DFT results

compound  case  functional  q_B(reacting Mn, TS) [e]
low-cristobalite SiO2(101) with 4.9 single silanol groups per square nanometre  reaction O-Mn(EtCp)* + H2O + H2O → O-Mn(OH)* + EtCpH + H2O (co-reactant's ligand exchange; following O-H* + Mn(EtCp)2 → O-Mn(EtCp)* + EtCpH; the grafted Mn is bonded to one O and one OH of the surface), lateral cell area of 1.63 nm²  r²SCAN+rVV10  1.46